Computed values

## HCl adsorbate on the clean (111) surface of rhodium, coverage 1.01 per nm², reacted: split into Cl (on Rh) and H (on Rh), 1 Cl-H bond opened
vdW-DF2 results
remark: the same calculation in r2SCAN+rVV10 missed its lab check; other products may be lower
reactive adsorption energy from the gas (negative if exothermic): -1.25 eV

## Sn(NMe2)4 adsorbed on hydroxylated monoclinic HfO2(-111), with 2.3 terminal OH, 2.3 bridging OH and 2.3 H2O per nm², coverage 0.76 per nm², reacted: SnC8H25N4 (with H from the surface, on Hf and O)
rev-vdW-DF2//r2SCAN+rVV10 results
remark: not checked against measurements; other products may be lower
reactive adsorption energy from the gas (negative if exothermic): -2.22 eV

## atomic N adsorbed on fluorinated rutile SnO2(110), with 4.7 terminal F and 4.7 bridging F per nm², coverage 0.78 per nm², reacted: NF (with F from the surface, on Sn)
ωB97M-V//r2SCAN+rVV10 results
remark: not checked against measurements; depends on the slab's thickness; other products may be lower
reactive adsorption energy from the gas (negative if exothermic): -0.18 eV

## Hf(NEtMe)4 adsorbed on β-Si3N4(0001) with 6.0 OH and 6.0 NH per nm², coverage 0.67 per nm², reacted: HfC12H33N4 (with H from the surface, on O)
r2SCAN+rVV10 results
remark: not checked against measurements; the surface is metastable, as it has a lower form; other products may be lower
reactive adsorption energy from the gas (negative if exothermic): -2.03 eV

## BuSH adsorbed on bare NiSi(010), in the setting Pnma, whose b is the shortest axis, coverage 0.89 per nm², reacted: split into C4H9S (on Si) and H (on Si), 1 S-H bond opened
rev-vdW-DF2 results
remark: not checked against measurements; the thin slab distorts; the surface is metastable, as it has a lower form; other products may be lower
reactive adsorption energy from the gas (negative if exothermic): -2.25 eV

## RuO4/a-Si2N2O (surface groups per nm²: 1.7 NH2, 3.4 OH, 3.4 NH), coverage 0.85 per nm², reacted: RuNO4H2 (with NH2 from the surface, on Si)
r2SCAN+rVV10 results
remark: not checked against measurements; one small patch, and a learned potential made the glass; the surface is metastable, as it has a lower form; other products may be lower
reactive adsorption energy from the gas (negative if exothermic): -0.80 eV

## MeNH2 adsorbed on hydroxylated anatase TiO2(001), with 4.7 terminal OH per nm², coverage 0.78 per nm², reacted: CH6N (with H from the surface, unbound)
ωB97M-V//r2SCAN+rVV10 results
remark: not checked against measurements; the real surface's reconstruction is left out; other products may be lower
reactive adsorption energy from the gas (negative if exothermic): -1.04 eV

## H2O2 adsorbed on bare Mo(110), coverage 0.89 per nm², reacted: split into 2 × OH (on Mo), 1 O-O bond opened
vdW-DF2 results
remark: the same calculation in r2SCAN+rVV10 missed its lab check
reactive adsorption energy from the gas (negative if exothermic): -6.08 eV